Computed values

Within DD-PBE0 on HSE06 geometries, N(O)-N(O) in cassiterite (tin dioxide) (charge +1, spin 1/2, about C1 symmetry, nucleus: Sn with 5 O at 2.05 to 2.07 Å and 1 N at 2.23 Å, 3.24 Å from the atom with the most spin) (remark: this charge is never the stable one; the isotropic part lacks core polarization) is found to have a ¹¹⁹Sn isotropic hyperfine parameter of -679 MHz and an axial component b of the tin-119 hyperfine tensor (A∥ = A_iso + 2b) of -38.8 MHz.